Simulation summary

RPBE//rev-vdW-DF2 predicts that the reaction CH3C(CH2)(CH3)N* → CH3C(CH2)CH3* + N* on Si-terminated Mo3Si(110) precovered with 14.8 N per nm² (1.35 nm² cell) (remark: the surface itself rearranges; the layer rearranges into a lower form than its reference; the layer has a lower arrangement that the search missed; counts from the reactant's rearranged layer; the top may be too high, as its layer is in a higher form than the reactant's; may include a further rebuilding of the surface; no saddle, and the path may rise further) has an E_max(proposed path) − E(adsorbed reactant) of 1.50 eV and a maximum of the proposed path's energy profile (separately adsorbed products set to zero) of 0.24 eV.
r2SCAN+rVV10//rev-vdW-DF2 predicts that the reaction O3* → O2* + O* on Ru(0001) precovered with 5.9 Cl per nm² (1.02 nm² cell) (remark: the same calculation in rev-vdW-DF2 missed its lab check on clean surfaces' barriers; an adsorbed state may be short-lived; it may split as it lands; no saddle, as the path falls straight to the products; the top lies below the separated reactants or products) has an E_max(proposed path) − E(adsorbed reactant) of -0.07 eV.
r2SCAN+rVV10//rev-vdW-DF2 predicts that the reaction Sc(Me-amd)3* → Sc(Me-amd)2* + Me-amd* on Al/Sc-terminated Al3Sc(111) precovered with 6.9 CH3 per nm² (2.03 nm² cell, Me-amd: N,N'-dimethylacetamidinate) (remark: the same calculation in rev-vdW-DF2 missed its lab check on clean surfaces' barriers; the layer rearranges into a higher form than its reference, and a lower one may exist; no saddle, and the path may rise further) has an E_max(proposed path) − E(adsorbed reactant) of 1.19 eV and a maximum energy along the proposed reaction path, relative to the gas-phase reactant of 0.26 eV.
RPBE//rev-vdW-DF2 gives the reaction AlH(EtCp)* → AlH* + (EtCp)* on Al-terminated NiAl(100) (remark: an adsorbate's ring lies on the surface, and has nearly left its metal; the barrier may be far too high, as the path may not begin at the reactant's lowest pose; no saddle, as the path falls straight to the products) an E_max(proposed path) − E(adsorbed reactant) of 0.49 eV.
r2SCAN+rVV10//rev-vdW-DF2 gives Co(CO)₄(ads) → Co(CO)₃(ads) + CO(ads) on CoAl(110) (Al/Co termination, Al precoverage 14.3 nm⁻²) (slab area 0.91 × 10⁻¹⁴ cm² per cell) (remark: the same calculation in rev-vdW-DF2 missed its lab check on clean surfaces' barriers; the surface itself rearranges; no saddle was found on the path; the slab's lower magnetic state isn't used) an E_max(proposed path) − E(adsorbed reactant) of 0.54 eV and a maximum energy along the proposed reaction path, relative to the gas-phase reactant of -1.91 eV.
rev-vdW-DF2 gives RhF₆* → RhF₅* + F* (MnP-type RhSi(011), b < a < c, Si-terminated, precovered with 12.6 Si nm⁻²) (slab area 1.58 × 10⁻¹⁴ cm² per cell) (remark: this method missed its lab check on clean surfaces' barriers; the surface itself rearranges; the layer rearranges into a higher form than its reference, and a lower one may exist; an adsorbed state may be short-lived; it may split as it lands; the search may have missed a lower arrangement of the layer; no saddle was found on the path; further bonds break past the saddle) an E_max(proposed path) − E(adsorbed reactant) of 0.00 eV.
RPBE//rev-vdW-DF2 predicts that the reaction Al(CH3)(Cp)* → Al(CH3)* + (Cp)* on Al-terminated D023-ZrAl3(110) (remark: no saddle, as the path falls straight to the products; the top lies below the separated reactants or products) has an E_max(proposed path) − E(adsorbed reactant) of -0.07 eV.
rev-vdW-DF2 gives the dissociation of adsorbed IrCl(CO)₃ into adsorbed Ir(CO)₃ and Cl on CH₃-precovered Ir(111) (5.8 CH₃ per nm²) (slab area 1.03 × 10⁻¹⁴ cm² per cell) (remark: this method missed its lab check on clean surfaces' barriers; an adsorbed state may be short-lived; no saddle, as the path falls straight to the products) an E_max(proposed path) − E(adsorbed reactant) of 0.13 eV.